LaIBr (Cmcm) by r2SCAN+rVV10 => exfoliation energy (E_exf) 14.6 meV/Å², E_exf 71 meV atom⁻¹, Fermi-level DOS of the isolated layer 0.33 per eV per atom, single-layer work function Φ 3.79 eV, overall nucleus-to-nucleus thickness of the 2D sheet 4.05 Å
Ba3SrPd2 (C2/m, No. 12) by r2SCAN+rVV10 => exfoliation energy (E_exf) 35.0 meV/Å², E_exf 208 meV atom⁻¹, Fermi-level DOS of the isolated layer 0.87 per eV per atom, single-layer work function Φ 2.38 eV, monolayer total magnetic moment 0.36 μB per formula unit
ScGeTe4 (Cmc2_1, No. 36) by r2SCAN+rVV10 => exfoliation energy (E_exf) 24.2 meV/Å², E_exf 89 meV atom⁻¹, Fermi-level DOS of the isolated layer 0.29 per eV per atom, single-layer work function Φ 5.09 eV, overall nucleus-to-nucleus thickness of the 2D sheet 7.55 Å
samarium(III) bromide (Cmcm, No. 63) by r2SCAN+rVV10 (remark: 4f levels left out) => exfoliation energy (E_exf) 15.1 meV/Å², E_exf 69 meV atom⁻¹, monolayer ionization energy 7.17 eV, electron affinity of the monolayer 3.76 eV, overall nucleus-to-nucleus thickness of the 2D sheet 4.33 Å
Al4(P2S6)3 (C2) by r2SCAN+rVV10 => exfoliation energy (E_exf) 16.3 meV/Å², E_exf 52 meV atom⁻¹, monolayer ionization energy 6.49 eV, electron affinity of the monolayer 3.82 eV, overall nucleus-to-nucleus thickness of the 2D sheet 3.26 Å
C10H18O10Sr (P-1) by r2SCAN+rVV10 => exfoliation energy (E_exf) 24.6 meV/Å², E_exf 22 meV atom⁻¹, exfoliation energy without layer relaxation 32.6 meV/Å², monolayer ionization energy 5.76 eV
CoTiSe4 (P2/m, No. 10) by r2SCAN+rVV10 => exfoliation energy (E_exf) 20.9 meV/Å², E_exf 69 meV atom⁻¹, Fermi-level DOS of the isolated layer 0.37 per eV per atom, single-layer work function Φ 5.63 eV, overall nucleus-to-nucleus thickness of the 2D sheet 3.11 Å
MnHfSe4 (P2/m, No. 10) by r2SCAN+rVV10 => exfoliation energy (E_exf) 19.9 meV/Å², E_exf 76 meV atom⁻¹, single-layer work function Φ 5.47 eV, overall nucleus-to-nucleus thickness of the 2D sheet 3.10 Å, centre-to-centre layer separation in the crystal 6.07 Å
calcium bromide iodide (P2_1/m, No. 11) by r2SCAN+rVV10 => exfoliation energy (E_exf) 9.0 meV/Å², E_exf 49 meV atom⁻¹, exfoliation energy from a more stable stacking 9.7 meV/Å²
SrBi2As2 (R-3m, No. 166) by r2SCAN+rVV10 => exfoliation energy (E_exf) 47.2 meV/Å², E_exf 172 meV atom⁻¹, Fermi-level DOS of the isolated layer 0.65 per eV per atom, single-layer work function Φ 3.93 eV, overall nucleus-to-nucleus thickness of the 2D sheet 6.07 Å
Ca4O3(OH)2 (P-3m1, No. 164) by r2SCAN+rVV10 => exfoliation energy (E_exf) 35.6 meV/Å², E_exf 33 meV atom⁻¹, monolayer ionization energy 4.34 eV, electron affinity of the monolayer 0.59 eV, overall nucleus-to-nucleus thickness of the 2D sheet 12.52 Å
TlSnAsF6 (P3, No. 143) by r2SCAN+rVV10 => exfoliation energy (E_exf) 38.1 meV/Å², E_exf 155 meV atom⁻¹, exfoliation energy without layer relaxation 58.1 meV/Å², vacuum level difference between the two sides of the monolayer 2.31 eV
neptunyl fluoride (R-3m, No. 166) by r2SCAN+rVV10 => exfoliation energy (E_exf) 12.0 meV/Å², E_exf 36 meV atom⁻¹, monolayer ionization energy 8.06 eV
BiSbO3 (Pnnm) by r2SCAN+rVV10 => exfoliation energy (E_exf) 23.1 meV/Å², E_exf 57 meV atom⁻¹, monolayer ionization energy 4.94 eV, electron affinity of the monolayer 1.12 eV
AuSn4As3 (R3m) by r2SCAN+rVV10 => exfoliation energy (E_exf) 12.8 meV/Å², E_exf 23 meV atom⁻¹, exfoliation energy from a more stable stacking 32.0 meV/Å², Fermi-level DOS of the isolated layer 0.23 per eV per atom, vacuum level difference between the two sides of the monolayer 0.18 eV
Ba2CaRh (Immm, No. 71) by r2SCAN+rVV10 => exfoliation energy (E_exf) 31.2 meV/Å², E_exf 200 meV atom⁻¹, Fermi-level DOS of the isolated layer 0.27 per eV per atom, single-layer work function Φ 2.18 eV, overall nucleus-to-nucleus thickness of the 2D sheet 4.04 Å